With GGA-PBEsol, we obtain for Ni substituting for Cu in Ti6RhCu [Fmmm] (1 in 4) a substitution energy of -0.59 eV.
With PET-OMat-S (machine-learned potential), we obtain for a Nb$_{\mathrm{Ta}}$ center in rhombohedral Ti$_{2}$TaRu$_{4}$Al [#160] (substitution level 1/4) a substitution energy of 0.43 eV.
Calculations on Te substituting for Sb (next to 3 Ga and 1 In) in InGa7P6Sb2 [Pm] (1 in 4) with optPBE-vdW (remark: doubtful: it includes the strain energy of another functional's geometry) yield a substitution energy of 0.20 eV.
With HSE06 hybrid DFT, we obtain for W-site vanadium in rhombohedral TaWMoP$_{3}$ [#146] (substitution level 1/4) a substitution energy of -0.97 eV.
Calculations on an Al$_{\mathrm{Ga}}$ center in tetragonal NaGaGeO$_{4}$ [#82] (substitution level 1/5) with GGA-PBEsol yield a substitution energy of -2.85 eV.
With r2SCAN+D3(BJ), we obtain for an In$_{\mathrm{Si}}$ center in monoclinic SiP$_{2}$O$_{7}$ [#14] (substitution level 1/4) a substitution energy of 5.64 eV.
Calculations on Ca substituting for Sr (12-fold site) in Sr9In3O2 [P-3m1] (1 in 18) with r2SCAN+SOC (remark: doubtful: it includes the strain energy of another functional's geometry) yield a substitution energy of -0.08 eV.
Calculations on a Zr$_{\mathrm{Pd}}$ center (site 3 of 3) in tetragonal PdS (substitution level 1/16) with GGA-PBEsol yield a substitution energy of -2.15 eV.
Calculations on a Br$_{\mathrm{S}}$ center in hexagonal TiS [#187] (substitution level 1/18) with r2SCAN meta-GGA yield a substitution energy of 2.34 eV.
With r2SCAN meta-GGA, we obtain for an I$_{\mathrm{Se}}$ center in a sheet of SbSeCl (substitution level 1/10) (remark: doubtful: it includes the strain energy of another functional's geometry) a substitution energy of 0.61 eV.
Calculations on a Fe$_{\mathrm{Ge}}$ center in tetragonal Hf$_{3}$Ge$_{2}$ [#127] (substitution level 1/12) with MACE-MPA-0 (machine-learned potential) yield a substitution energy of 1.64 eV.
Calculations on Al substituting for Ga (site 3 of 4) in InGa4N5 [Cm] (1 in 12) with optB88-vdW (remark: doubtful: it includes the strain energy of another functional's geometry) yield a substitution energy of -2.13 eV.
Calculations on a Rh$_{\mathrm{Sn}}$ center in alpha-SnS [#62] (substitution level 1/16) with GGA-PBEsol yield a substitution energy of 1.45 eV.
With N12, we obtain for an As$_{\mathrm{Te}}$ center (site 7 of 8) in triclinic Cd$_{3}$Zn$_{5}$Te$_{8}$ [#1] (substitution level 1/16) (remark: doubtful: it includes the strain energy of another functional's geometry) a substitution energy of 1.28 eV.
With PET-OMat-S (machine-learned potential), we obtain for a Sr$_{\mathrm{In}}$ center (site 1 of 3) in hexagonal Pt$_{3}$In$_{2}$ [#194] (substitution level 1/16) a substitution energy of 0.06 eV.
Calculations on a Hf$_{\mathrm{Nb}}$ center (site 2 of 4) in triclinic VNb$_{4}$O$_{12}$ [#1] (substitution level 1/8) with GGA-PBEsol (remark: doubtful: two programs disagree under PBEsol) yield a substitution energy of -1.79 eV.
Calculations on a Ti$_{\mathrm{Sc}}$ center in cubic LaScAl$_{2}$ [#225] (substitution level 1/8) with HSE06 hybrid DFT (remark: doubtful: a missing or small moment may come from starting with too little spin, or none) yield a substitution energy of 1.30 eV.
Calculations on a K$_{\mathrm{Ba}}$ center in tetragonal BaIrGa$_{6}$ [#123] (substitution level 1/4) with HSE06 hybrid DFT yield a substitution energy of 1.87 eV.
Calculations on P substituting for Se in CuIn5S4Se4 [P-42m] (1 in 8) with HSE06 hybrid DFT (remark: doubtful: it includes the strain energy of another functional's geometry) yield a substitution energy of 2.14 eV.
Calculations on Cd substituting for Nb in NbAu2 [P6/mmm] (1 in 9) with PET-OMat-S (machine-learned potential) yield a substitution energy of 0.97 eV.
With MS-PBEl, we obtain for a Ti$_{\mathrm{Sc}}$ center (next to 2 As and 3 S) in monoclinic Sc$_{8}$As$_{4}$S$_{3}$ [#12] (substitution level 1/16) (remark: doubtful: it includes the strain energy of another functional's geometry) a substitution energy of 1.41 eV.
With GGA-PBEsol, we obtain for As substituting for S (next to 1 Re and 2 W) in a sheet of TaWReS6 (1 in 30) a substitution energy of 2.02 eV.
With HSE06+D3(BJ), we obtain for an As$_{\mathrm{S}}$ center (site 4 of 7) in trigonal Hf$_{3}$ZrS$_{7}$Te [#156] (substitution level 1/28) a substitution energy of 3.15 eV.
With r2SCAN meta-GGA, we obtain for a Hf$_{\mathrm{Y}}$ center in monoclinic KYSiS$_{4}$ [#4] (substitution level 1/4) a substitution energy of 2.87 eV.